First-principles data

* sellaite (MgF2), (101) surface, film thickness 12.8 Å: GGA-PBEsol electron affinity 2.27 eV